First-principles data

r2SCAN on HSE06 geometries gives N on O's site next to Sc on Hf's site in HfO2 [Pca21] (charge +1, spin 1/2, on the O site with 3 Hf at a mean 2.10 Å, about C1 symmetry, nucleus: O with 1 N at 1.39 Å, 2 Hf at 2.20 to 2.41 Å and 1 Sc at 2.27 Å, 1.39 Å from the atom with the most spin) (remark: the electron may be partly the host's own) a ¹⁷O quadrupole coupling constant of -11.3 MHz and an integrated spin magnetization in the atom's Voronoi volume of 0.123 electrons.